GaAgSSe in Cc
functional: PET-MAD-S 1.6 (machine-learned potential)
heat of formation: -0.60 eV/atom

lithium nitrate in R-3c
functional: DFT-LDA
heat of formation: -1.35 eV/atom
experimental value: formation enthalpy -115.47 kcal/mol (298 K)

Hf4TaC5 in I4/m
functional: r2SCAN meta-GGA
heat of formation: -1.12 eV/atom

AsNbO4 in Pna21
functional: SevenNet-0 (machine-learned potential)
heat of formation: -1.98 eV/atom

strontium dihydride in Fm-3m
functional: r2SCAN meta-GGA
heat of formation: -0.63 eV/atom
experimental value: SrH2 (Pnma): formation enthalpy -43 kcal/mol (298 K)

InGaMgO4 in R3m
functional: DFT-LDA
remark: doubtful: it includes the strain energy of another functional's geometry
heat of formation: -2.35 eV/atom

Ag-Pd compound Ag3Pd in Pm-3m
functional: RPBE
remark: doubtful: it includes the strain energy of another functional's geometry
heat of formation: -0.04 eV/atom

pyrite palladium diselenide
functional: DFT (PBE)
remark: doubtful: it includes the strain energy of another functional's geometry
heat of formation: -0.22 eV/atom

carbon dioxide in P3121
functional: DFT (PBE)
heat of formation: -0.67 eV/atom

HfPtSe4, sheet
functional: DFT-LDA
remark: doubtful: it includes the strain energy of another functional's geometry
heat of formation: -0.79 eV/atom

Pb2Si2Ge3C in Fmm2
functional: DFT (PBEsol)
heat of formation: 0.43 eV/atom

platinum(IV) sulfide in P-3m1, 2D slab, 1L nanosheet
functional: PBE+D3(BJ)
heat of formation: -0.34 eV/atom

SnGeSb4Te8 in P2/m
functional: r2SCAN meta-GGA
heat of formation: 0.00 eV/atom

Ba10InAl10Bi in Pmm2
functional: MACE-MPA-0 (machine-learned potential)
heat of formation: -0.34 eV/atom

SnSiGeO6 in P1
functional: vdW-DF
heat of formation: -1.82 eV/atom

yttrium scandium indium nitride Y3Sc2InN6 in Cm
functional: DFT (PBEsol)
heat of formation: -1.57 eV/atom